As2 Co1 La1 Ni1 (I-4m2) / HSE / D(E) averaged from about 0.2 eV below to about 0.2 eV above E_F 0.362 states/eV per atom / near-E_F spin polarization -9.05 % / maximum site-projected spin moment 1.773 Bohr magnetons
Ag2 W5 (C2/m), (110)-oriented surface, 8.7 Å film / GGA-PBEsol / D(E) averaged from about 0.2 eV below to about 0.2 eV above E_F 0.705 states/eV per atom
NbW3Mo2 (P4/mmm) / r2SCAN+SOC / D(E) averaged from about 0.2 eV below to about 0.2 eV above E_F 0.438 states/eV per atom
cubic Pu₃Ga, (311)-oriented surface, 6.7 Å film / DFT-LDA (remark: not the ground state) / D(E) averaged from about 0.2 eV below to about 0.2 eV above E_F 4.041 states/eV per atom / near-E_F spin polarization 72.64 % / maximum site-projected spin moment 5.167 Bohr magnetons
Al2 Ir1 Sc1 (Cmcm), (001)-oriented surface, 7.0 Å film / DFT-LDA / D(E) averaged from about 0.2 eV below to about 0.2 eV above E_F 0.462 states/eV per atom
Co4Pt3Ni (Immm), (010) surface, 9.3 Å film / HISS (remark: doubtful: the cells may be in different spin or electronic states, so their differences needn't come from the stated change) / D(E) averaged from about 0.2 eV below to about 0.2 eV above E_F 0.234 states/eV per atom / near-E_F spin polarization -3.69 % / maximum site-projected spin moment 2.525 Bohr magnetons
Al1 As2 Ga1 (Imm2), (100)-oriented surface, 7.4 Å film / r²SCAN (remark: doubtful) / D(E) averaged from about 0.2 eV below to about 0.2 eV above E_F 0.300 states/eV per atom
Au1 Cu2 Zn1 (Pmmm), (110)-oriented surface, 8.7 Å film / r²SCAN / D(E) averaged from about 0.2 eV below to about 0.2 eV above E_F 0.306 states/eV per atom
Co1 Ga1 Hf1 Ni1 (F-43m) / r2SCAN+rVV10 / D(E) averaged from about 0.2 eV below to about 0.2 eV above E_F 0.217 states/eV per atom / mean Fermi velocity ⟨v_F⟩ 4.968 10⁵ m/s / near-E_F spin polarization 50.81 % / maximum site-projected spin moment 1.485 Bohr magnetons
Ag1 Al4 (I4/mmm), (101)-oriented surface, 11.4 Å film / mBEEF (remark: doubtful) / D(E) averaged from about 0.2 eV below to about 0.2 eV above E_F 0.397 states/eV per atom
Y4SnC2Bi (P-6m2), (11-20) surface, 5.4 Å film / GGA-PBEsol / D(E) averaged from about 0.2 eV below to about 0.2 eV above E_F 0.672 states/eV per atom
Rh5 Zn1 (P4/mmm), (101)-oriented surface, 10.5 Å film / HSE / D(E) averaged from about 0.2 eV below to about 0.2 eV above E_F 0.809 states/eV per atom